UCu2P2(11-20) (P-3m1), 7.7 Å film / PBEsol+D3(BJ)-ATM / electronic DOS in a window of about ±0.2 eV centered on the Fermi energy: 0.982 states/eV per atom / DOS spin polarization near EF: 98.54 % / highest spin moment of any atom: 1.989 μ_B